DFT results

formula & case & method & magnetization M [μB per atom] \\
\hline
Heusler Fe$_2$TiSi & (110) face, thickness t = 4.0 Å & DFT (PBEsol) & 0.36 \\